Simulation summary

At the HSE06 on r2SCAN geometries level, a Ga atom (bonded to 4 O; 3.77 Å from the defect) at an O vacancy (charge +2; the missing O was bonded to 3 In and 1 Zn; nearest metals In at 2.2 Å, In at 2.4 Å, Zn at 2.5 Å, In at 2.5 Å and Zn at 3.1 Å) in amorphous InGaZnO4 (remark: such values missed their lab check; a learned potential made the glass) shows a quadrupole coupling C_Q of ⁷¹Ga of -18.1 MHz.